Calculated properties

[GGA-PBEsol] orthorhombic Hf4ZrC4N (space group Imm2): atomic volume = 12.2 A^3/atom
[GGA-PBE] Ga2PSb (space group R3m), (11-20) surface, 4.1 Å film: surface energy σ = 0.35 J/m^2